{"formula": "HfO2(-111) (monoclinic, hydroxylated, 2.3 terminal OH nm⁻² + 2.3 bridging OH nm⁻²)", "case": "surface Hf atom (bonded to 6 O, and to O of the adsorbate; 1.6 Å below the adsorbate-free surface's top heavy atom; one of 2 alike) beside intact adsorbed RuO4, θ = 0.76 nm⁻²", "xc": "PBEsol ΔSCF on r²SCAN+rVV10 geometries", "remark": "its lab check passed, but had no case like this; its calibration, in a metal, may not carry over; less sure for a transition metal in a compound", "binding energy E_b of the hafnium 4f7/2 level with respect to the vacuum level of the surface without adsorbates (calibrated to one measured line) [eV]": 20.95}
{"formula": "2-atom Ir cluster on the bare RuAl(110) surface", "case": "lowest-energy flat-lying configuration", "xc": "DFT (PBEsol)", "minimum Ir–Ir distance within the cluster [Å]": 2.48, "min. distance to a surface aluminum atom [Å]": 2.38, "cluster charge by Bader (QTAIM) partitioning [e]": -1.19, "total Hirshfeld spin moment of the cluster [μB]": 0.0, "adhesion energy from a single-point free-cluster reference at the supported geometry (positive if bound) [eV]": 10.06}
{"formula": "isolated neutral Cr–Se atom pair", "case": "lowest electronic state found, classical scattering, repulsive part of the potential, vs. center-of-mass energy", "xc": "scalar-relativistic ωB97M-V", "remark": "not checked against measurements", "momentum-transfer cross section at 100 eV [Å²]": 3.83, "momentum-transfer cross section at 300 eV [Å²]": 2.36, "momentum-transfer cross section at 1000 eV [Å²]": 1.21, "momentum-transfer cross section at 3000 eV [Å²]": 0.601}
{"formula": "low-density a-InGaZnO4 (ρ = 5.24 g/cm³)", "case": "Zn atom (bonded to 4 O; 3.94 Å from the defect) at an O vacancy holding one H (charge -1; as H on metal; the missing O was bonded to 1 In, 2 Ga and 1 Zn; nearest metals Zn at 1.6 Å, In at 2.0 Å, Ga at 2.3 Å, In at 3.2 Å and Ga at 3.4 Å)", "xc": "r2SCAN meta-GGA", "remark": "not checked against measurements; a learned potential made the glass; it may ionize in a larger cell; metals trap two of the electrons, and in HSE06 such forms are almost never as stable as charge +1; without the cell's charged background, about 0.2 eV higher per unit of positive charge; with the core hole its sign may differ", "initial-state contribution to the Zn 1s binding energy shift from the average over Zn atoms in the defect-free film [eV]": 0.02, "initial-state contribution to the Zn 1s binding energy shift, referenced to the same atom with no defect present [eV]": 0.19}
{"formula": "sulfur adatom on a free-standing trigonal-prismatic (2H) MoTe2 monolayer", "xc": "r²SCAN+rVV10 with spin–orbit coupling", "remark": "such values missed their lab check", "(0/1-) CTL above the VBM [eV]": 1.25, "(0/1-) CTL below the CBM [eV]": -0.21, "Fermi-level position of the 0/-1 charge-state transition, with the vacuum level as zero [eV]": -3.70}
{"formula": "α-cristobalite SiO2(101) with single silanols (one OH per surface Si) at 4.9 per nm²", "case": "reaction O-Hf(NEtMe)3* + O → O-HfO(NEtMe)2* + NEtMe (ligand's substitution by a radical; following O-H* + Hf(NEtMe)4 → O-Hf(NEtMe)3* + HNEtMe; the grafted Hf is bonded to one O and one OH of the surface), 1.63 nm² surface cell", "xc": "HSE06-D3(BJ)//r²SCAN+rVV10", "remark": "not checked against measurements", "reaction energy from separated reactants to separated products [eV]": -2.12, "energy of reaction from isolated reactants to isolated products, at the best site identified [eV]": -2.16}
{"formula": "H/Si(110) surface, H-covered everywhere but the reaction site", "case": "reaction GeH4(g) → GeH3* + H* (dissociative adsorption) at two bonded surface atoms (bare Si and bare Si), 1.25 nm² surface cell", "xc": "transition-state theory on r²SCAN+rVV10", "remark": "this method missed its lab check on barriers", "log10 k (s⁻¹) for barrier crossing from the adsorbed state, 800 °C": 10.2, "log10 k (s⁻¹) for barrier crossing from the adsorbed state, 1000 °C": 10.5}
{"formula": "B1 MgO", "case": "point defect H_i, charge +1, C3v symmetry, local vibrational mode: the 2nd highest of 2, a bend or wag of H across its bond to O, 2-fold degenerate", "xc": "HSE06 at r²SCAN's lattice", "ν_harm [1/cm]": 1127}
{"formula": "a-GaZnO (Ga:Zn = 1:1)", "case": "O atom (neighbours Ga at 1.79 Å (which has 4 O), Zn at 1.93 Å (3 O), Zn at 1.96 Å (4 O); 3.35 Å from the defect) at an O vacancy (charge +1; the missing O was bonded to 4 Zn; nearest metals Zn at 1.9 Å, Zn at 1.9 Å, Zn at 2.1 Å, Zn at 2.8 Å and Ga at 3.3 Å)", "xc": "LAK on r²SCAN geometries", "remark": "a learned potential made the glass; this form is never the stable one in HSE06", "spin-up minus spin-down s-electron count in the atomic PAW sphere [electrons]": 0.005, "atomic p spin population (PAW sphere) [electrons]": 0.053}
{"formula": "pristine TiN(100) against an amorphous SiO2 surface carrying 4.1 OH groups per nm²", "case": "initial uptake of bis(tert-butylimido)bis(dimethylamido)molybdenum after the inhibitor 3-hexyne (100 Pa; a layer with a one-molecule gap in each cell wherever it stays), gas-phase precursor at a pressure of 10 Pa", "xc": "transition-state theory on optB88-vdW//r²SCAN+rVV10 (no better than guessing on published processes)", "remark": "r2SCAN+rVV10 missed its lab check on sticking probabilities; first steps on ideal surfaces, not a film's selectivity; one patch of a glass that a learned potential made; the limits are for a further step that takes 1 s or no time; the slab has a lower form; this approach missed its lab check on selectivity; uptake on SiO2 may be too high; uptake on TiN(100) is rough", "lower-bound estimate of the decadic logarithm of the uptake-rate ratio of TiN(100) to SiO2 at 150 °C": -17.0, "lower-bound estimate of the decadic logarithm of the uptake-rate ratio of TiN(100) to SiO2 at 250 °C": -18.2, "lower-bound estimate of the decadic logarithm of the uptake-rate ratio of TiN(100) to SiO2 at 350 °C": -18.9, "upper bound on log10(r_TiN(100)/r_SiO2) at 150 °C": -14.6, "upper bound on log10(r_TiN(100)/r_SiO2) at 250 °C": -14.0, "upper bound on log10(r_TiN(100)/r_SiO2) at 350 °C": -13.5}
{"formula": "TiB2", "sg": "P6/mmm", "case": "oxygen trapped by the boron vacancy, O in 1-fold B coordination", "xc": "r2SCAN meta-GGA", "remark": "rough, from a coarse k-mesh", "defect relaxation volume [Å³]": 5.0}
{"formula": "cubic InP", "sg": "F-43m", "case": "point defect Si_i, q = +2, no scattering by free electrons or holes", "xc": "r²SCAN + T-matrix and Boltzmann transport", "remark": "this method missed its lab check on dopants that give free carriers; the defect's scattering is probably a little low", "κ_ph (T = 300 K, n_def = 1 × 10¹⁷ cm⁻³) [W m⁻¹ K⁻¹]": 64.0, "κ_lat(300 K) at a defect concentration of 1×10¹⁸ cm⁻³ [W m⁻¹ K⁻¹]": 62.0, "phononic thermal conductivity at 300 K with 1 × 10¹⁹ defects per cubic centimetre [W m⁻¹ K⁻¹]": 50.0, "lattice heat conductivity for 1 × 10²⁰ defects per cubic centimetre at 300 K [W m⁻¹ K⁻¹]": 26.2, "phonon thermal conductivity at 300 K and a defect density of 1 × 10²¹ cm⁻³ [W m⁻¹ K⁻¹]": 13.1}
{"formula": "β-Si3N4", "case": "point defect As_N, N site, CN = 3 (Si), d_avg = 1.74 Å, M = 1 μB (q = -1), 0 μB (q = -2), metastable at q = -2", "xc": "DD-r²SCAN", "remark": "one charge is never the lowest (negative U)", "(1-/2-) CTL above the VBM [eV]": 5.83, "(1-/2-) CTL below the CBM [eV]": 1.12}
{"formula": "reaction Hacac* → acac* + H* on Sc/Si-terminated ScSi(010) (axes c < a < b)", "case": "Hacac: acetylacetone (enol), acac: acetylacetonate", "xc": "optB88-vdW//rev-vdW-DF2", "remark": "the same calculation in rev-vdW-DF2 missed its lab check; the program warned about an electronic state", "intrinsic activation energy of the surface step, from the adsorbed reactant [eV]": 0.79, "apparent activation energy relative to the gas-phase reactant [eV]": -2.15}
{"formula": "gaseous MoH3⁻", "case": "quintet, anion of: molybdenum trihydride", "xc": "ωB97X-D3(BJ)", "vibrational zero-point energy [eV]": 0.348}
{"formula": "Ru(0001), with a quarter layer of O in hcp hollows (2×2)", "case": "N atom (bonded to 2 C and Si; one of 3 alike) of intact adsorbed SiH(NMe2)3, coverage 0.99 per nm²", "xc": "RPBE ΔSCF on r²SCAN+rVV10 geometries", "remark": "its lab check passed, but had no case like this; at best metastable, as a reacted form is lower", "BE(N 1s) relative to the Fermi edge with single-line experimental calibration [eV]": 399.00}